{"compound": "Al2O3(0001) (α phase, hydroxylated, terminal OH: 5.1 nm⁻², bridging OH: 5.1 nm⁻²)", "system": "C atom (in C9H24HfN3; bonded to 3 H and C; one of 3 alike) of the adsorbed product of the step O-H* + Hf(NEtMe)4 → O-Hf(NEtMe)3* + HNEtMe, coverage = 0.73/nm2", "method": "r2SCAN ΔSCF on r2SCAN+rVV10 geometries", "remark": "not checked against measurements; the product may have lower forms", "carbon 1s core-electron binding energy shift (ΔCEBE) from the C site with 3 H and one C as bonded neighbours in an isolated TEMAH molecule [eV]": -0.41, "initial-state part of the C 1s binding-energy shift relative to C bonded to 3 H and C in gas-phase Hf(NEtMe)4 [eV]": 0.10, "C 1s core-level shift, final-state (screening) term, referenced to C bound to 3 H and C in gaseous TEMAH [eV]": -0.51}
{"compound": "reaction Al(hfac)Cl2* → AlCl2* + hfac* on Al/Cu-terminated θ-CuAl2(101)", "system": "hfac: hexafluoroacetylacetonate", "method": "rev-vdW-DF2", "remark": "DFT didn't follow the whole path", "length of the breaking Al-O bond in the transition state [Å]": 1.79, "magnitude of the imaginary frequency at the transition state in the rigid-slab approximation [1/cm]": 58, "total net Bader charge of the adsorbed species in the TS geometry [e]": -1.44, "zero-point vibrational energy correction to the forward reaction barrier [eV]": -0.04}